Simulation summary

1. orthorhombic VO2 [Pmc2_1, #26], +1.5% biaxial strain parallel to (001): revTPSS (remark: not the ground state) magnetization M 0.00 μ_B/atom
2. CuPt-ordered In0.5Al0.5P [R3m, #160], -1.2% biaxial strain parallel to (0001): PET-MAD-S 1.6 (machine-learned potential) total energy per atom referenced to zero strain 3.219 meV atom⁻¹, mean in-plane stress σ_∥ (positive = tensile) -1.894 GPa
3. rhombohedral AlP [R-3m, #166]: DFT-r2SCAN density of states within about 0.2 eV of the Fermi energy 0.411 states/eV per atom, ⟨v_F⟩ 14.86 10⁵ m/s
4. trigonal Sn3SiS4Se4 [P-3m1, #164]: r²SCAN+D3(BJ) volumetric mass density 4.918 g/cm^3, mean NN distance 2.574 angstrom, unit cell dimension a 3.650 angstrom, c-axis lattice parameter 24.24 angstrom, mean bond length between the Si site and its 6 nearest neighbours 2.431 angstrom